Simulation summary

An O atom (bonded to 2 In and 1 Ga; 3.89 Å from the defect) at interstitial H (charge +1; as a hydroxyl; nearest metals Zn at 2.4 Å, In at 2.6 Å, In at 2.7 Å, In at 2.8 Å and In at 2.8 Å) in amorphous InGaZnO4 (cooled at 3 K/ps) was studied in r²SCAN (remark: not checked against measurements; a learned potential made the glass; without the cell's charged background, about 0.2 eV higher per unit of positive charge; with the core hole its sign may differ), where its initial-state O 1s core-level shift (CLS) from the mean O binding energy in the defect-free film equals 0.20 eV and its ΔE$_{B}$(O 1s, initial state) with respect to the same site in the defect-free cell equals 0.01 eV.